Calculated properties

1. KMo4O8 (I4/m): r2SCAN+U+rVV10 mean atomic volume 13.1 A^3/atom
2. Mn2Fe6GeAs7 (Pm): r²SCAN mean atomic volume 14.6 A^3/atom